Computed values

crystal, system, theory, remark, isotropic ²⁹Si hyperfine coupling a [MHz], axial ²⁹Si hyperfine coupling b (A∥ = a + 2b) [MHz]
c-silicon, "Al_i, charge +2, spin 1/2, about Td symmetry, nucleus: Si with 4 Si at 2.36 to 2.43 Å and 1 Al at 2.48 Å, 2.48 Å from the atom with the most spin, mean of 4 alike", hybrid DFT (HSE06), the isotropic part lacks core polarization, -57.5, 0.73